Calculated properties

formula	space group	method	mean bond length at the Ga site for 3-fold coordination [Å]
Y4Cd4AlGa3 intermetallic	Imm2	r2SCAN	2.673